Compound	Space group	Functional	Remark	Energy relative to the composition-weighted average of PbSb₂O₆ and PbAs₂O₆ in their P-31m forms [meV/atom]
As1 O6 Pb1 Sb1	#149	PBEsol	doubtful: it includes the strain energy of another functional's geometry	14.81